First-principles data

amorphous In-Ga-O with In:Ga = 3:1, O atom (bonded to 2 In and 1 Ga; 4.00 Å from the defect) at interstitial H (charge +1; as a hydroxyl; nearest metals Ga at 2.2 Å, In at 2.6 Å, In at 2.6 Å, In at 2.7 Å and In at 2.7 Å)
functional: r2SCAN meta-GGA
remark: such values missed their lab check; a learned potential made the glass
¹⁷O NMR quadrupolar coupling parameter C_Q: 4.90 MHz
electric-field-gradient (EFG) asymmetry η: 0.59

initially clean anatase TiO2(001) after adsorption of 5.5 HBr/nm², in-plane supercell area: 1.28 nm2
functional: RPBE//r2SCAN+rVV10
remark: a rebuilt layer, which a real surface needn't reach; the starting surface has a lower form
surface-modification-induced change in vacuum level relative to the electrostatic potential at the slab center: 1.32 eV

HF attack on a SiH2(GeH3)-GeH3 cluster representing SiGe with Si–Ge bond rupture in aqueous medium, 2 extra explicit H2O, [etchant] = 1 M, associative pathway
functional: ωB97M-V/C-PCM//B3LYP-D4
remark: this method missed its lab check; ωB97M-V's barriers for Ge and SiGe are far above those from measured etch rates
ΔG‡ at 25 °C (maximum rise in G from the reactants or any prior minimum): 128.9 kJ/mol
log10(k_Eyring/s⁻¹) per bond at 25 °C with 1 mol/L etchant: -9.8

Si(100)-(2×1), with one H on each dimer atom, etch step (*Si)2SiBr2 + Br(g) → (*Si)SiBr3 + *Si• (Br• breaking the Si-Si back bond; once the site has reacted with 1 HBr), 1.18 nm² cell
functional: rev-vdW-DF2//r2SCAN+rVV10
remark: r2SCAN+rVV10 missed its lab check on barriers; a barrierless path may exist; a structure isn't fully relaxed; its electronic state is in doubt; semilocal DFT tends to lower or remove radicals' barriers; the path was followed in a higher electronic state
activation barrier relative to the initial state: 0.05 eV
backward reaction barrier: 0.10 eV
overall energy barrier (largest energy rise from any state to any later state): 0.05 eV

amorphous mixed oxide of indium, gallium and zinc in the atomic proportions 2:1:2, O atom (bonded to 2 In, 1 Ga and 1 Zn; 2.96 Å from the defect) at an O vacancy (charge 0; the missing O was bonded to 2 Ga and 1 Zn; nearest metals Ga at 1.3 Å, Zn at 1.9 Å, Ga at 2.7 Å, Zn at 2.8 Å and In at 3.4 Å)
functional: LAK on r2SCAN geometries
remark: such values missed their lab check; a learned potential made the glass; includes a lasting rearrangement of the glass
¹⁷O NMR quadrupolar coupling parameter C_Q: 2.15 MHz

SiO2 on 4H-SiC(1-100), added C atom (bonded to 2 O at 1.26 to 1.27 Å and 1 Si at 1.90 Å; 1.1 Å into the amorphous SiO2 from the interface) at interstitial C (charge 0; 1.1 Å into the amorphous SiO2 from the interface) in a stack
functional: HSE06 hybrid DFT
remark: one small model of the interface
ground-state intrinsic atomic orbital (IAO) charge on the carbon atom: 0.32 e

MgO (magnesium oxide), Ti_Mg-Sc_Mg pair, charge 0, spin 3/2, about C2v symmetry, nucleus: O with 4 Mg at 2.01 to 2.14 Å, 1 Sc at 2.12 Å and 1 Ti at 2.17 Å, 2.17 Å from the atom with the most spin, mean of 2 alike
functional: HSE06 hybrid DFT
smallest-magnitude principal value of the ¹⁷O hyperfine tensor: -1.29 MHz
intermediate-magnitude principal value of the ¹⁷O hyperfine tensor: 1.56 MHz
¹⁷O HFC principal value A_ii (greatest in magnitude): 5.32 MHz
core spin-polarisation contribution to A_iso(¹⁷O): 0.88 MHz

gas-phase dissociative ionization e⁻ + WCl4(OiPr)2 → WCl4(OiPr) + OiPr⁺ (rearranged) + 2 e⁻
functional: B2GP-PLYP-D3(BJ)//ωB97X-D3(BJ)
remark: not checked against measurements
reaction threshold energy from thermochemistry at 0 K: 8.94 eV

alpha-cristobalite SiO2 (101) surface carrying 4.9 × 10¹⁴ single silanols/cm², band of the bend of OH bonded to Si (mixed with the Si-O stretch of OH bonded to Si; motion of the slab's own bonds; 4 modes per cell) at the reacting site before the step O-H* + HfCp2Cl2 → O-Hf(C5H5)2Cl* + HCl, slab model with a cell area of 1.6 nm²
functional: r2SCAN+rVV10
contribution of the assigned motion to the band: 61 %

amorphous mixed oxide of indium, gallium and zinc in the atomic proportions 10:1:1, O atom (neighbours In at 2.04 Å (which has 5 O), In at 2.07 Å (5 O), In at 2.15 Å (6 O); 2.74 Å from the defect) at an O vacancy holding one H (charge -1; as H on metal; the missing O was bonded to 3 In and 1 Zn; nearest metals In at 2.1 Å, In at 2.1 Å, Zn at 2.2 Å, In at 2.6 Å and Zn at 3.7 Å)
functional: HSE06 on r2SCAN geometries
remark: such values missed their lab check; a learned potential made the glass; it may ionize in a larger cell; metals trap two of the electrons, and in HSE06 such forms are almost never as stable as charge +1; the sign means little, as η is near 1
¹⁷O NMR quadrupolar coupling parameter C_Q: 4.75 MHz
electric-field-gradient (EFG) asymmetry η: 0.98

a single Rh adatom at a B step (with a triangular microfacet) of Pd(111)
functional: transition-state theory on PBEsol
remark: the same calculation in r2SCAN+rVV10 missed its lab check on barriers; the adatom is metastable, as it's lower once it enters or rearranges the surface
terrace site-to-site jump frequency per path at 25 °C: 5.8e+10 s⁻¹

surface reaction CH3OH(ads) → CH2OH(ads) + H(ads) on Cp-covered Ir(211) (1.6 Cp nm⁻²), periodic surface cell of 1.82 square nanometres
functional: r2SCAN+rVV10//rev-vdW-DF2
remark: not checked against measurements
reaction energy E_rxn, non-interacting separate adsorbates: -0.87 eV

Ag (silver) in Fm-3m, No. 225, bismuth on a silver site at a coherent twin boundary (CTB) on (111)
functional: r2SCAN (VASP)
remark: not checked against measurements
segregation energy at the site closest to the fault plane (negative = bound): -0.028 eV

reaction MoCp(CO)2(NO)* → Mo(CO)2(NO)* + (Cp)* on Mo(110) precovered with 9.1 CO per nm², periodic surface cell of 1.75 square nanometres
functional: harmonic transition-state theory on r2SCAN+rVV10//rev-vdW-DF2
remark: the same calculation in rev-vdW-DF2 missed its lab check on clean surfaces' barriers; a lower path may have been missed; any barrier to entering the layer is left out; only an estimate, as no saddle converged; may be too fast, as any rise to the separated fragments isn't counted
log10 of the reactive sticking probability at 300 °C, assuming no blocking by the layer: 0.0

the gas-phase dissociation RhCp(vtms)(CO) → RhCp(CO) + SiMe3(vinyl), vtms: vinyltrimethylsilane
functional: PBE0-D3(BJ)//ωB97X-D3(BJ)
remark: not checked against measurements; a ground state's spin is unsure
BDE at 0 K: 2.13 eV

initially bare TiN(100), after adding 8.4 O per nm², one impact of a neutral 25 eV Ar atom, normal incidence, impact parameter 1.91 Å to O (0.2 Å above the top) and 0.89 Å to N (2.0 Å below the top), slab at 0 K
functional: r2SCAN molecular dynamics
remark: not checked against measurements; one trajectory, not a mean
N_broken, slab bonds still broken between remaining atoms after relaxing: 3
number of bonds created between the surviving slab atoms after relaxation: 4